Computed values

At the r2SCAN level, Zr substituting for W in WMo2 [P-3m1] (11.1% Zr) shows a mean density of states in a window of roughly ±0.4 eV centred on E_F of 0.526 states/eV per atom.

According to PBE, a β-cristobalite silicon(IV) oxide(1 1 0) slab [I4̄2d] (8.9 Å thick film) has an average nearest-neighbor distance of 1.597 angstrom, a slab thickness between the outermost nuclei of 8.346 angstrom and a smallest interatomic separation of 1.527 angstrom.

According to r2SCAN, neutral Va_Si (site 9 of 11) in monoclinic Ge₃Si₁₁ [Cm] (56 atoms per supercell) has an average outward relaxation of the first-neighbor shell around the defect of -0.237 angstrom and a largest displacement of a host atom of 0.325 angstrom.

At the WC level, a rock-salt baria(0 0 1) slab (5.5 Å thick film) (remark: doubtful: it includes the strain energy of another functional's geometry) shows an E_surf of 0.29 J m-2.

At the MACE-MPA-0 (machine-learned potential) level, a neutral Sb-on-Pt antisite in MnPtSb [F-43m] (24-atom cell, from the pure elements) shows an energy of formation of 3.74 eV.

In experiments on ZnO (phase not stated), the work function is 4.4 eV (powder, before Cs deposition). According to PBE, the (110) surface of rock-salt ZnO [Fm-3m] (10.7 Å film) has a WF of 5.12 eV.

At the PBE level, the (001) surface of monoclinic HfO2 [P21/c] (10.5 Å film) shows an IP of 7.18 eV.

According to HSE06@PBE, a tetragonal zirconium(IV) oxide(1 0 0) slab (10.8 Å thick film) has an IP of 6.97 eV.